{"compound": "monoclinic HfO2", "space_group": "P21/c, no. 14", "system": "calcium incorporated on the hafnium sublattice, charge -1, spin 1/2, about C1 symmetry, nucleus: O with 2 Hf at 2.09 to 2.20 Å and 1 Ca at 2.28 Å, with the most spin", "method": "r²SCAN on HSE06 geometries", "remark": "this charge is never the stable one; in a test radical the isotropic part was over 25% off the all-electron value", "isotropic ¹⁷O hyperfine constant A_iso [MHz]": -83.2, "anisotropic part b of the ¹⁷O hyperfine interaction (A∥ = a_iso + 2b) [MHz]": -109}
{"compound": "m-ZrO2", "system": "carbon incorporated on the oxygen sublattice paired with carbon incorporated on the oxygen sublattice, charge +1, spin 1/2, on the O site with 3 Zr at a mean 2.09 Å and the O site with 3 Zr at a mean 2.09 Å, about C1 symmetry, nucleus: O with 4 Zr at 2.13 to 2.34 Å, 2.74 Å from the atom with the most spin", "method": "HSE06", "isotropic ¹⁷O hyperfine constant A_iso [MHz]": -5.23, "anisotropic part b of the ¹⁷O hyperfine interaction (A∥ = a_iso + 2b) [MHz]": -1.93, "nuclear quadrupole coupling constant of ¹⁷O [MHz]": -0.78, "asymmetry parameter η": 0.47, "local spin population from Voronoi analysis [electrons]": 0.015, "s-orbital spin population in the atom's PAW sphere [electrons]": 0.001}
{"compound": "α-Al2O3", "space_group": "R-3c, no. 167", "system": "molybdenum incorporated on the aluminum sublattice, charge +2, spin 1/2, about C1 symmetry, nucleus: O with 3 Al at 1.89 to 2.05 Å and 1 Mo at 1.93 Å, 1.93 Å from the atom with the most spin", "method": "PBEsol on HSE06 geometries", "isotropic ¹⁷O hyperfine constant A_iso [MHz]": 0.44, "anisotropic part b of the ¹⁷O hyperfine interaction (A∥ = a_iso + 2b) [MHz]": -11.8, "nuclear quadrupole coupling constant of ¹⁷O [MHz]": 2.80, "local spin population from Voronoi analysis [electrons]": 0.079}